DFT results

HSE03 gives a 2D form of Bi₂SnTe₄ a calculated bandgap energy of 1.0 eV.
PBEsol predicts that K₂SbNbO₆ in Pmm2 has a lowest optical-branch frequency at the BZ center (negative for an imaginary mode) of -103.5 cm^-1.